Calculated properties

With PET-OMat-S (machine-learned potential), we obtain for monoclinic V2FeCo3 [C2, #5] a cell volume per atom of 11.5 Å³ per atom.